Simulation summary

| compound | space group | method | computed energy gap [eV] |
|---|---|---|---|
| FeNi14Ge | Amm2 | HSE06 | 0.00 |
| Fe12O13 | P1 | HSE06 | 1.87 |